formula, case, functional, remark, "R(H-O) in the transition-state geometry, new bond [Å]", "R(V-O) in the transition-state geometry, new bond [Å]", d(O–H) at the TS (bond cleaved) [Å], d(V–O) at the TS (bond cleaved) [Å], lower bound on the imaginary frequency of the transition state [cm^-1]
amorphous SiO2 with a surface OH concentration of 4.1 per nm², "reaction O-H* + O-VO(OiPr)2* → (O)2VO(OiPr)* + iPrOH (later ligand exchange; following O-H* + VO(OiPr)3 → O-VO(OiPr)2* + iPrOH; the grafted V is bonded to one O of the surface), 1.45 nm² cell", r2SCAN+rVV10, one patch of a glass that a learned potential made, 1.14, 2.11, 1.24, 1.93, 839